Compound & Symmetry & Functional & Spin splitting at the top of the valence band with the r2SCAN meta-GGA [meV] & r2SCAN spin splitting at the conduction band minimum [meV] & Rashba coupling strength αR at the bottom of the conduction band in r2SCAN [eV Å] & Fraction of the CBM spin texture along a single axis (r2SCAN) [%] & Overall single-axis fraction of the CBM spin texture (r2SCAN) [%] \\
\hline
TlCd2AsTe & #156 & r²SCAN with spin-orbit coupling & 22 & 0.000 & 0.35 & 50 & 50 \\